{"formula": "monoclinic ordered Sn0.5Si0.125Ge0.375", "sg": "Cm, No. 8", "case": "-3% biaxial strain in the (001) plane", "xc": "PET-OMAD-S (machine-learned potential)", "ΔE vs. the undeformed cell [meV atom⁻¹]": 14.15, "⟨σ_∥⟩ (tension positive) [GPa]": -2.766}
{"formula": "Pt6PbSb", "sg": "P4/mmm", "case": "-1.5% uniaxial strain along [110]", "xc": "GGA-PBE", "ΔE vs. the undeformed cell [meV atom⁻¹]": 1.420, "uniaxial stress (tension positive) [GPa]": -1.748}
{"formula": "Ta2NbN3", "sg": "P-6", "case": "-2.25% biaxial strain in the (10-10) plane, other dimensions held", "xc": "GGA-PBE", "ΔE vs. the undeformed cell [meV atom⁻¹]": 28.36, "⟨σ_∥⟩ (tension positive) [GPa]": -18.11}
{"formula": "rutile MgF2", "sg": "P42/mnm", "case": "+1.5% biaxial strain in the (001) plane", "xc": "GGA-PBE", "ΔE vs. the undeformed cell [meV atom⁻¹]": 2.124, "⟨σ_∥⟩ (tension positive) [GPa]": 2.487}
{"formula": "Hg2P3Cl", "sg": "C2/c", "case": "+1.6% uniaxial strain along [100], other dimensions held", "xc": "PET-OMAD-S (machine-learned potential)", "ΔE vs. the undeformed cell [meV atom⁻¹]": 1.518, "uniaxial stress (tension positive) [GPa]": 1.402}
{"formula": "WMoO6", "sg": "P4cc", "case": "-2.4% biaxial strain in the (001) plane, other dimensions held", "xc": "DFT-LDA", "ΔE vs. the undeformed cell [meV atom⁻¹]": 13.91, "⟨σ_∥⟩ (tension positive) [GPa]": -8.093}
{"formula": "monoclinic LuLa4Sc3Si4", "sg": "C2/m, No. 12", "case": "+0.5% uniaxial strain along [001]", "xc": "PET-OMAD-S (machine-learned potential)", "ΔE vs. the undeformed cell [meV atom⁻¹]": 0.167, "uniaxial stress (tension positive) [GPa]": 0.428}
{"formula": "orthorhombic boron nitride", "sg": "Fmm2, No. 42", "case": "+1.2% biaxial strain in the (010) plane", "xc": "DFT-LDA", "ΔE vs. the undeformed cell [meV atom⁻¹]": 8.786, "⟨σ_∥⟩ (tension positive) [GPa]": 13.35}